First-principles data

compound & symmetry & system & method & remark & result \\
\hline
H2O2-mediated cleavage of the Zr–N bond in aqueous solution (O–O bond preserved, oxidised zirconium nitride surface modelled as a Zr(OH)3-NHZr(OH)3 cluster) & - & 3 additional explicit water molecules, 1 M etchant, pathway in which the metal first binds the incoming group & PBE0-D3(BJ)/SMD//B3LYP-D4 & this method missed its lab check; the metal has fewer neighbors than in many solids, so may react far more easily than its film; the metal may hold too few waters; ωB97M-V's barriers on metals are below measured ones; forms with a further bridge, which can be much lower, were left out & Δ‡G at 25 °C (greatest increase from the reactants or any preceding local minimum) 47.3 kJ/mol; log10 of the per-bond transition state theory rate in s⁻¹ at 25 °C in 1 M etchant 4.5 \\
L11 PtCu & - & (10-10) surface orientation, in-plane transport direction orthogonal to [-12-10], no grain boundaries, purely diffuse surface scattering & r²SCAN + a Boltzmann size-effect model & not checked against measurements; its bulk resistivity comes from a calculation that missed its lab check & ρ(295 K) of a square wire, w = h = 5 nm 40.3 μΩ-cm; ρ(295 K) of a square wire, w = h = 10 nm 22.3 μΩ-cm; ρ(295 K) of a square wire, w = h = 20 nm 13.3 μΩ-cm \\
(101) surface of α-cristobalite SiO2 with 4.9 NH2 groups per nm² & - & band of the twist of NH2 bonded to Hf and Si (mixed with the wag of NH2 bonded to Hf and Si; the lower in wavenumber of 2 such; one mode per cell) at the reacting site after the step N-H* + HfCl4 → N-HfCl3* + HCl, computational cell 1.6 nm² in area & HSE06-D3(BJ) & such values missed their lab check in r2SCAN+rVV10; one of several forms of this termination; the product may have lower forms & harm. freq. 991 1/cm \\
hafnium(IV) silicate & I4_1/amd, tetragonal & complex formed by a N substitutional on O and a N substitutional on O, charge 0, atom: N with 1 N at 1.53 Å, 1 Si at 1.73 Å and 2 Hf at 2.23 to 2.24 Å, part of the defect & PBEsol ΔSCF on r²SCAN geometries & such values missed their lab check & N 1s BE shift referenced to the nitrogen-on-oxygen defect with charge -1 2.81 eV \\